First-principles data

Crystal & Space group & System & Functional & Result & observed \\
\hline
WMoS4 (tungsten molybdenum sulfide) & - & 2D sheet, uniaxially strained by -0.75% along a shortest lattice vector & PBE & lattice constant a 3.162 Å; lattice constant b 5.528 Å; mean distance to the nearest neighbour 2.412 Å; height between the outermost atoms 3.139 Å; shortest distance from Mo to its first shell of neighbours 2.410 Å; longest distance from Mo to its first shell of neighbours 2.423 Å & - \\
GeSc2Se2Te2 & No. 166 & - & PBE+D3(BJ) & lattice constant a 3.784 Å; lattice constant c 46.10 Å; density 5.016 g/cm³; mean distance to the nearest neighbour 2.670 Å; shortest distance from Te to its first shell of neighbours 2.793 Å; longest distance from Te to its first shell of neighbours 2.793 Å & - \\
ZrPtSi (zirconium platinum silicide) & No. 216 & - & PBEsol & lattice constant a 6.068 Å; density 9.346 g/cm³; mean distance to the nearest neighbour 2.628 Å & - \\
Al3NPAs & No. 156 & +0.75% strain applied along the [0001] axis & PBE & lattice constant a 3.679 Å; lattice constant c 9.239 Å; density 3.080 g/cm³; mean distance to the nearest neighbour 2.165 Å; shortest distance from Al to its first shell of neighbours 1.901 Å; longest distance from Al to its first shell of neighbours 2.468 Å & - \\
KFeVF6 & Imma & - & PBE+U & lattice constant a 7.235 Å; lattice constant b 7.653 Å; lattice constant c 10.65 Å & - \\
In5AlAs2Sb4 & P3m1 & - & PBE & lattice constant a 4.536 Å; lattice constant c 22.25 Å; density 5.187 g/cm³; mean distance to the nearest neighbour 2.736 Å & - \\
CaTi2GeO6 & No. 225 & - & PBEsol & lattice constant a 7.684 Å; density 4.456 g/cm³; mean distance to the nearest neighbour 2.080 Å; shortest distance from Ge to its first shell of neighbours 2.717 Å; longest distance from Ge to its first shell of neighbours 2.717 Å & - \\
TiSn2SSe5 & No. 156 & +1.5% strain applied along the [11-20] axis & r2SCAN+D3(BJ) & lattice constant a 3.721 Å; lattice constant c 18.24 Å; density 5.362 g/cm³; longest distance from Se to its first shell of neighbours 2.695 Å; mean transverse strain -0.393 % & - \\
PtPd3Ge2Si2 & No. 6 & - & PBEsol & lattice constant a 5.620 Å; lattice constant b 3.561 Å; lattice constant c 6.110 Å; density 9.721 g/cm³; mean distance to the nearest neighbour 2.450 Å; β of the conventional cell 90.23 ° & - \\
TaNb3As2Bi2 & No. 25 & +3% strain applied along the [001] axis & PBEsol & lattice constant a 3.546 Å; lattice constant b 3.564 Å; lattice constant c 12.66 Å; density 10.66 g/cm³; mean distance to the nearest neighbour 2.696 Å; shortest distance from Nb to its first shell of neighbours 2.638 Å & - \\
wurtzite aluminium antimonide & - & biaxially strained by +1.5% in the (0001) plane & PBEsol & lattice constant a 4.415 Å; lattice constant c 7.107 Å; density 4.118 g/cm³; mean distance to the nearest neighbour 2.683 Å; shortest distance from Al to its first shell of neighbours 2.683 Å; longest distance from Al to its first shell of neighbours 2.693 Å & unstrained AlSb (sphalerite, F-43m): density = 4.218 g/cm³ \\
titanium orthosilicate (TiSiO4) & No. 65 & biaxially strained by -1% in the (001) plane & PBE & lattice constant a 6.231 Å; lattice constant b 6.296 Å; lattice constant c 2.819 Å; density 4.202 g/cm³; mean distance to the nearest neighbour 1.831 Å; shortest distance from Ti to its first shell of neighbours 1.924 Å & - \\
lead monosulfide (PbS) & No. 186 & - & rev-vdW-DF2 & lattice constant a 4.103 Å; lattice constant c 7.417 Å; density 7.348 g/cm³; mean distance to the nearest neighbour 2.899 Å & PbS (rock salt, Fm-3m): density = 7.6 g/cm³ (300 K) \\
MnRh6Co intermetallic & No. 187 & - & PBE & lattice constant a 5.402 Å; lattice constant c 4.306 Å; density 11.16 g/cm³; mean distance to the nearest neighbour 2.648 Å; shortest distance from Mn to its first shell of neighbours 2.653 Å; longest distance from Mn to its first shell of neighbours 2.701 Å & - \\
CoNiGeSi & No. 4 & biaxially strained by +1.6% in the (001) plane & PBE & lattice constant a 4.649 Å; lattice constant b 4.628 Å; lattice constant c 4.511 Å; density 7.471 g/cm³; mean distance to the nearest neighbour 2.378 Å; shortest distance from Ni to its first shell of neighbours 2.367 Å & - \\
GeSi4C5 & No. 119 & biaxially strained by +1.6% in the (001) plane & PBE & lattice constant a 3.178 Å; lattice constant c 21.86 Å; density 3.686 g/cm³; mean distance to the nearest neighbour 1.921 Å; shortest distance from Ge to its first shell of neighbours 1.982 Å; longest distance from Ge to its first shell of neighbours 1.982 Å & - \\